Simulation summary

r2SCAN meta-GGA run on Mg at the Σ13 (431)[-111] symmetric tilt grain boundary in bcc Mo, substituting for Mo 1.7 Å from the boundary plane, one solute atom per 1.01 nm² (remark: this method missed its lab check) finished: solute segregation energy, referenced to a substitutional site in bulk Mo (negative values favour segregation) = 0.03 eV